Crystal & Theory & Remark & Result \\
\hline
MoO$_3$(100) (Pnma)/Al$_2$TiO$_5$(010) (Cmcm) interface & r2SCAN+rVV10 with HSE06 band edges & - & barrier height for holes going from MoO$_3$ to Al$_2$TiO$_5$ -0.533 eV; barrier height for electrons going from Al$_2$TiO$_5$ to MoO$_3$ -2.05 eV \\
AgTaO$_3$–PbGeO$_3$ heterointerface grown on PbGeO$_3$(001) & a dielectric-dependent hybrid+SOC & - & barrier height for holes going from AgTaO$_3$ to PbGeO$_3$ 0.0387 eV; computed E$_g$(AgTaO$_3$) 2.99 eV; computed E$_g$(PbGeO$_3$) 0.824 eV \\
Ca$_2$SiO$_4$(010) (Pnma)/Ca$_2$GeO$_4$(010) (Pnma) interface, fit 2 & r2SCAN+rVV10 with HSE06 band edges & - & barrier height for holes going from Ca$_2$SiO$_4$ to Ca$_2$GeO$_4$ 0.103 eV; barrier height for electrons going from Ca$_2$GeO$_4$ to Ca$_2$SiO$_4$ 0.580 eV \\
ScPt$_3$(100) (Pm$\bar{3}$m)/RbF(100) (Fm$\bar{3}$m), fit 2 & r2SCAN+rVV10 & - & shortest nearest-neighbour distance across the interface 2.04 Å; interface dipole potential 4.13 eV \\
P42/mnm Ti2N(110) on Fd-3m ZnAl2S4(111) & r2SCAN+rVV10 with HSE06 band edges & this method failed a lab check: a barrier's change between two metals on one substrate & Schottky barrier height for electrons 0.672 eV; Schottky barrier height for holes 2.74 eV \\
P21/m Ir4Si5(001) on Fm-3m TiN(100) & r2SCAN+rVV10 & - & work of separation 2.01 J/m²; shortest nearest-neighbour distance across the interface 1.77 Å; work function difference (Ir$_4$Si$_5$ minus TiN) 1.63 eV \\
TiSi$_2$(001) (Cmcm)/CaTa$_4$O$_{11}$(11$\bar{2}$2) (P6$_3$22) & r2SCAN+rVV10 & - & shortest nearest-neighbour distance across the interface 1.73 Å; interface dipole potential 0.487 eV \\
C(0001) (P6$_3$/mmc)/BeSe(110) (F$\bar{4}$3m) & r2SCAN+rVV10 & - & shortest nearest-neighbour distance across the interface 3.47 Å; interface dipole potential -0.197 eV \\
Sr0.5Pb0.5ZrO3/PbZrO3 on Sr0.5Pb0.5ZrO3(001) & a dielectric-dependent hybrid+SOC & - & barrier height for holes going from Sr$_{0.5}$Pb$_{0.5}$ZrO$_3$ to PbZrO$_3$ -0.0455 eV; computed E$_g$(Sr$_{0.5}$Pb$_{0.5}$ZrO$_3$) 4.46 eV; computed E$_g$(PbZrO$_3$) 3.60 eV \\
Im-3m Li(100) on R-3m PtTe(0001) & r2SCAN+rVV10 & - & work of separation 1.47 J/m²; shortest nearest-neighbour distance across the interface 2.48 Å; work function difference (Li minus PtTe) -1.71 eV \\
Co$_2$AlSi$_2$(0001) (P$\bar{3}$m1)/Ni(111) (Fm$\bar{3}$m) & r2SCAN+rVV10 & - & work of separation 3.90 J/m²; shortest nearest-neighbour distance across the interface 2.14 Å; work function difference (Co$_2$AlSi$_2$ minus Ni) -0.0660 eV \\
amorphous Al0.5Y0.5O1.09N0.27 on GaN & dielectric-dependent PBE0 & a learned potential made the glass & computed gate dielectric bandgap 4.89 eV \\